DFT results

r²SCAN predicts that CoNiAs2 (P-3m1) (remark: the magnetic order is undecided) has a maximum local magnetic moment of 0.38 μB, a magnetization of 0.00 T, a magnitude of the spin polarisation P at the Fermi energy of 0.00 % and an energy by which FM order is favored over the best competing order of -4 meV per magnetic atom. r²SCAN gives EuY (P-3m1, #164) a magnetization M of 3.65 μB/atom.